The (100) surface of PtNi8 in I4/mmm (3.7 Å film) was studied in MEAM (force field), where its specific surface energy equals 1.8 J/m².

Tantalum on the molybdenum site (next to 4 S and 2 Se) in VMoS3Se in P1, #1 (1/4 substitution) was studied in SevenNet-l3i5 (machine-learned potential) (remark: doubtful: it includes the strain energy of another functional's geometry), where its energy of substitution equals -0.4 eV.

As substituting for Si in GeSiC in I-4m2 (1 in 10) was studied in PBEsol, where its DOS near EF (about ±0.4 eV) equals 0.143 states/eV per atom.

the (100) BiLaO3 surface in Pnma, #62 (thickness t = 12.9 Å) was studied in BEEF-vdW, where its valence band maximum below the vacuum level equals 5.6 eV.

Measurements on bulk VSi2 (P6222) find a band gap of 0 eV (a metal, no gap). the (11-20) hexagonal vanadium disilicide surface (thickness t = 9.8 Å) was studied in HISS, where its calculated band gap equals 0.0 eV.

Within LDA, CaBSi in P-6m2, #187 is found to have a formation energy per atom of -0.4 eV atom⁻¹.

Zr3Ti3GaSb2 in P-62m was studied in r²SCAN, where its DOS near EF (about ±0.4 eV) equals 0.513 states/eV per atom.

Within PBEsol+DMFT, neutral antisite tin on the niobium sublattice (site 1 of 2) in SnZnNb4C2 in P-6m2, #187 (32 atoms per supercell) is found to have a largest long-lived d-shell local moment in the paramagnetic state of 0.106 Bohr magnetons and a maximum instantaneous local moment of a d shell of 1.719 Bohr magnetons.

Zn4Hg2SeTe5 in P3m1, #156 was studied in r²SCAN, where its a equals 4.369 Å and its lattice constant c equals 21.63 Å.

Within r²SCAN+rVV10, neutral antisite tantalum on the iron sublattice in CoFeTaTi in F-43m, #216 (32 atoms per supercell) is found to have a DOS near EF (about ±0.4 eV) of 0.619 states/eV per atom, a spin polarization around the Fermi energy of 55.26 % and a largest atomic spin magnetic moment of 1.399 Bohr magnetons.

Neutral antisite tungsten on the aluminum sublattice (next to 6 Al and 6 Ti) in Al2WTi3C2 in P3m1, #156 (32-site supercell, all Δμ = 0 relative to the elemental phases) was studied in HSE06 (remark: doubtful: it includes the strain energy of another functional's geometry), where its formation energy equals 2.4 eV.

Within HSE06, the (001) lanthanum orthoantimonate surface in C2/c, #15 (thickness t = 8.2 Å) is found to have a calculated band gap of 3.8 eV.